- SiO2 (amorphous, OH surface density 4.1/nm²), etch step (*O)3SiF + HCl(g) + NH3(g) → (*O)2SiClF + *OH + NH3(g) (HCl breaking the Si-O back bond, with NH3 as the proton's relay), site: Si, initial bonds: F 1.58 Å, O 1.60 Å, O 1.61 Å, O 1.63 Å, bond broken: 1.63 Å, cell area: 1.45 nm²: r2SCAN+rVV10 (remark: this method missed its lab check on barriers; a higher saddle may lie on the way; one patch of a glass that a learned potential made; one site of one small amorphous model; the reference surface relaxed to a lower form; the saddle covers only a later part of the step; the saddle covers only part of the step; the surface is metastable, as it has a lower form) backward barrier from the surface-bound products 1.47 eV